{"compound": "Sc2Fe3Al", "space_group": "P63/mmc", "system": "Y substituting for Sc, 1 in 12", "method": "r²SCAN", "density of states within about 0.4 eV of the Fermi level [states/eV per atom]": 0.860, "spin polarisation near the Fermi level [%]": -38.67, "net spin moment of the cell [μB]": 29.19, "largest spin moment on one atom [μB]": 2.413}
{"compound": "La3HfBi5", "space_group": "P63/mcm", "system": "Ta substituting for Hf, 1 in 4", "method": "OFR2", "density of states within about 0.4 eV of the Fermi level [states/eV per atom]": 0.322}
{"compound": "NbTi4HfN6", "space_group": "P3m1", "system": "Sn(Ti) (site 1 of 4), 1 in 16", "method": "r²SCAN", "remark": "doubtful: the cell isn't fully relaxed", "density of states within about 0.4 eV of the Fermi level [states/eV per atom]": 0.422}
{"compound": "BaIr2Ga3", "space_group": "Cmcm", "system": "Al substituting for Ga (6-fold site), 1 in 12", "method": "WC", "density of states within about 0.4 eV of the Fermi level [states/eV per atom]": 0.438}
{"compound": "CrMo3C2N2", "space_group": "P3m1", "system": "neutral Mo vacancy (next to 6 C), 32-atom cell", "method": "PBEsol", "density of states within about 0.4 eV of the Fermi level [states/eV per atom]": 0.319}
{"compound": "ScY5Sb6", "space_group": "C2/m", "system": "Sb(i)^×, 36-atom cell", "method": "HSE06", "density of states within about 0.4 eV of the Fermi level [states/eV per atom]": 0.161}
{"compound": "RhIr2Cr", "space_group": "I-4m2", "system": "Cr(Rh)^×, 32-atom cell", "method": "PBEsol", "remark": "doubtful", "density of states within about 0.4 eV of the Fermi level [states/eV per atom]": 0.977, "spin polarisation near the Fermi level [%]": 17.40, "net spin moment of the cell [μB]": 8.8, "largest spin moment on one atom [μB]": 1.446}
{"compound": "PdPt7", "space_group": "Fm-3m", "method": "r²SCAN", "density of states within about 0.4 eV of the Fermi level [states/eV per atom]": 1.502}
{"compound": "V5S4", "space_group": "I4/m", "system": "Pd(V) (7-fold site), 1 in 15", "method": "optB88-vdW", "remark": "doubtful: the average over energy may be far from the value at the Fermi level itself, and can even change the other way", "density of states within about 0.4 eV of the Fermi level [states/eV per atom]": 0.624}
{"compound": "Hf2Zr5TaN8", "space_group": "P1", "system": "C substituting for N (site 8 of 8), 1 in 16", "method": "HSE03", "density of states within about 0.4 eV of the Fermi level [states/eV per atom]": 0.226}
{"compound": "ScRh2Ni", "space_group": "P4/mmm", "system": "Cu substituting for Ni, 1 in 8", "method": "HISS", "density of states within about 0.4 eV of the Fermi level [states/eV per atom]": 0.651}
{"compound": "Pt4SSe5Te2", "space_group": "P3m1", "system": "I(Te) (site 1 of 2), 1 in 6", "method": "MS1", "density of states within about 0.4 eV of the Fermi level [states/eV per atom]": 0.304}